Computed values

Formula, Space group, System, Functional, Result
KPdS6I, "P312, no. 149", -, MACE-MPA-0 (machine-learned potential), frequency of the lowest Γ-point optical mode (negative values denote imaginary frequencies) 27.20 cm-1
cubic VFeSb, -, -, DFT-PBEsol, frequency of the lowest Γ-point optical mode (negative values denote imaginary frequencies) 223.1 cm-1; birefringence Δn (ne − no) 0.000
In4SbAs3, P-43m, +1% biaxial strain in the (001) plane, MACE-MPA-0 (machine-learned potential), frequency of the lowest Γ-point optical mode (negative values denote imaginary frequencies) 48.60 cm-1
HgZnTe2, P3m1, "+1.5% uniaxial strain along [0001], other dimensions held", Stillinger-Weber (force field), frequency of the lowest Γ-point optical mode (negative values denote imaginary frequencies) 46.62 cm-1
AuSn3, "P4/mmm, no. 123", -, DFT-PBE, frequency of the lowest Γ-point optical mode (negative values denote imaginary frequencies) -30.21 cm-1
hafnium triselenide, -, sheet, MACE-MPA-0 (machine-learned potential), frequency of the lowest Γ-point optical mode (negative values denote imaginary frequencies) 44.07 cm-1
MoSSe, P63mc, "+1.6% uniaxial strain along [1-100], other dimensions held", PBE+D3(BJ), frequency of the lowest Γ-point optical mode (negative values denote imaginary frequencies) 31.37 cm-1
YScInN3, P3m1, -, DFT (LDA), frequency of the lowest Γ-point optical mode (negative values denote imaginary frequencies) 107.9 cm-1; average high-frequency dielectric constant 9.360
WHfCN, "P4/mmm, no. 123", -, SevenNet-l3i5 (machine-learned potential), frequency of the lowest Γ-point optical mode (negative values denote imaginary frequencies) -269.3 cm-1
KI, P63/mmc, at 3 GPa, MACE-MPA-0 (machine-learned potential), frequency of the lowest Γ-point optical mode (negative values denote imaginary frequencies) 63.00 cm-1
MgZnSSe, R3m, -, DFT-PBEsol, frequency of the lowest Γ-point optical mode (negative values denote imaginary frequencies) 66.89 cm-1
Ga4PBi2Sb, "I-42m, no. 121", -, PBE+D3, frequency of the lowest Γ-point optical mode (negative values denote imaginary frequencies) 45.33 cm-1
La4O3Te3, "P2/m, no. 10", -, MACE-MPA-0 (machine-learned potential), frequency of the lowest Γ-point optical mode (negative values denote imaginary frequencies) -149.4 cm-1
LiYTe2, "R-3m, no. 166", -, DFT-PBEsol, frequency of the lowest Γ-point optical mode (negative values denote imaginary frequencies) 93.41 cm-1
chalcopyrite ZnGeSb2, "I-42d, no. 122", -, PET-OMAD-S (machine-learned potential), frequency of the lowest Γ-point optical mode (negative values denote imaginary frequencies) 50.40 cm-1
SnSiO4, F-43m, -, DFT-PBE, frequency of the lowest Γ-point optical mode (negative values denote imaginary frequencies) -125.4 cm-1; average high-frequency dielectric constant 2.247; n∞ (orientational average) 1.499; birefringence Δn (ne − no) 0.000
CaMg2Sb2, P-3m1, -, DFT-PBEsol, frequency of the lowest Γ-point optical mode (negative values denote imaginary frequencies) 77.94 cm-1; average high-frequency dielectric constant 10.69; n∞ (orientational average) 3.270
Heusler FeCo2In, -, under 3 GPa, DFT-PBEsol, frequency of the lowest Γ-point optical mode (negative values denote imaginary frequencies) 186.8 cm-1
Mn2NiZnAl4, "Pmmm, no. 47", -, SevenNet-0 (machine-learned potential), frequency of the lowest Γ-point optical mode (negative values denote imaginary frequencies) 59.19 cm-1
HgZnSe2, "P3m1, no. 156", -, Stillinger-Weber (force field), frequency of the lowest Γ-point optical mode (negative values denote imaginary frequencies) 15.18 cm-1
L12 PtCu3, -, -, DFT-r2SCAN, frequency of the lowest Γ-point optical mode (negative values denote imaginary frequencies) 136.7 cm-1
indium monosulfide, -, sheet, DFT-PBEsol, frequency of the lowest Γ-point optical mode (negative values denote imaginary frequencies) 41.10 cm-1
Ge3C, "P-3m1, no. 164", -, GFN1-xTB (tight binding), frequency of the lowest Γ-point optical mode (negative values denote imaginary frequencies) 42.36 cm-1
wurtzite SiGe, -, [11-20] axis strained uniaxially by +1.2%, DFT-PBEsol, frequency of the lowest Γ-point optical mode (negative values denote imaginary frequencies) 64.67 cm-1